InGaN2 (space group #156), neutral V_Ga (site 1 of 3), relative to the pure elements, supercell of 36 atoms / DFT-LDA / formation energy: 7.66 eV